DFT results

The reaction NH2* → NH* + H* (ligand's decomposition on a metal; following NH3 → NH2* + H) on adsorbate-free Al(111) (1.10 nm² cell) was studied in rev-vdW-DF2//r²SCAN+rVV10 (remark: not checked against measurements), where its reaction energy equals -0.30 eV.

the reaction CH2CHCH2* → CH2CHCH* + H* on N/Ti-terminated TiN(100) was studied in r²SCAN+rVV10//rev-vdW-DF2 (remark: not checked against measurements), where its reaction energy (each species adsorbed separately) equals 1.52 eV.

The reaction Si-CH3 + CH3OH → Si-OCH3 + CH4 of one molecule with one Si-CH3 bond in organosilicate glass (SiCOH) with CH3/Si = 1/3 (Si30C10O55H30 model) (at one 1.83 Å bond picked as typical, with the attacked Si bonded to O at 1.61, O at 1.63, O at 1.65 and C at 1.83 Å, and the leaving C to 3 H and 1 Si at angles of 110°, 111° and 112° to the bond) was studied in r²SCAN+rVV10 (remark: this method missed its lab check on reaction energies; the glass is a bond-switching model), where its reaction energy (from the free gas and the empty glass, with the by-product removed to the gas, negative if favourable) equals -1.25 eV.

The reaction O-H* + SiI4 → O-SiI3* + HI (first ligand exchange) on hydroxylated monoclinic HfO2(-111), with 2.3 terminal OH and 2.3 bridging OH per nm² (1.31 nm² cell) was studied in HSE06-D3(BJ)//r²SCAN+rVV10 (remark: not checked against measurements; the reference surface relaxed to a lower form; the surface rearranged as it relaxed), where its reaction energy (from the separated reactants to the separated products) equals -1.59 eV, its reaction energy (from the separated reactants to the adsorbed products, before desorption) equals -2.25 eV and its desorption energy of the gaseous product equals 0.66 eV.

The etch step XeF2(g) → F (on 1 Ru) + XeF (on 2 Ru) (XeF2 breaking its Xe-F bond) on clean (10-10) surface of ruthenium (0.92 nm² cell) was studied in rev-vdW-DF2//r²SCAN+rVV10 (remark: not checked against measurements; its electronic state is in doubt; r2SCAN+rVV10's magnetism here may be an artefact), where its reaction energy (from the separated reactants to the product) equals -2.82 eV.

Within optB88-vdW//rev-vdW-DF2, the reaction CuI* → Cu* + I* on Al-terminated θ-CuAl2(001) precovered with 21.9 Cu per nm² (1.46 nm² cell) (remark: this method puts whole depositions too far uphill; the surface itself rearranges; the layer rearranges into a lower form than its reference; an adsorbed state may be short-lived; it may split as it lands; the layer has a lower arrangement that the search missed; the layer is metastable; the products may have a lower form, or attract) is found to have a reaction energy (each species adsorbed separately) of 0.95 eV.

the reaction CH2NH2* → CH2* + NH2* on Si/Ti-terminated Ti5Si3(0001) was studied in optB88-vdW//rev-vdW-DF2 (remark: not checked against measurements; the program warned about an electronic state), where its reaction energy (each species adsorbed separately) equals -0.79 eV.

Within r²SCAN on r²SCAN+rVV10 geometries, the reaction Ta-N + NH3 → Ta-NH2 + H-N of one molecule with one Ta-N bond in Ta3N5 in non-crystalline form (at one 2.06 Å bond picked as typical, with the attacked Ta bonded to 5 N, and the leaving N to 4 Ta at angles of 100°, 112° and 134° to the bond) (remark: the same calculation in r2SCAN+rVV10 missed its lab check on reaction energies; a learned potential made the glass; other bonds change too; the search is unsure in glasses with a metal; the attacked bond doesn't fully break) is found to have a reaction energy (from the free gas and the empty glass, negative if favourable) of 1.84 eV.